Computed values

defect chalcopyrite CoGa2S4 | r²SCAN and PBEsol+U | elastic constant C16 0.1 GPa
CuSi2P3 (space group Cc) | r2SCAN | average frequency weighted by the Cu partial VDOS 160 cm-1 | average frequency weighted by the Si partial VDOS 349 cm-1 | average frequency weighted by the P partial VDOS 324 cm-1